First-principles data

Formula & Symmetry & System & Method & Adsorption energy of NH3 on a metal or metalloid ion [eV] \\
\hline
CeZr11O24 & P1 & (001) surface & r²SCAN & -1.13 \\